Computed values

crystal, space group, method, result
LiBa2Bi3, "I4mm, tetragonal", DFT-PBE, density 7.11 g/cm^3; decomposition energy (negative if stable) 64 meV atom⁻¹; cohesive energy 2.87 eV per atom; electronic density of states at the Fermi level N(EF) 0.59 per eV per atom
CaRh2P2, "I4/mmm, tetragonal", DFT-r2SCAN, density 6.57 g/cm^3; decomposition energy (negative if stable) 33 meV atom⁻¹; cohesive energy 5.01 eV per atom; electronic density of states at the Fermi level N(EF) 0.62 per eV per atom
Ca2PdIn, Fm-3m, DFT-PBE, density 4.92 g/cm^3; decomposition energy (negative if stable) 113 meV atom⁻¹; cohesive energy 2.95 eV per atom; electronic density of states at the Fermi level N(EF) 0.64 per eV per atom
TiSi17N24, "Pm, monoclinic", DFT-r2SCAN, density 3.22 g/cm^3; decomposition energy (negative if stable) 24 meV atom⁻¹; cohesive energy 6.02 eV per atom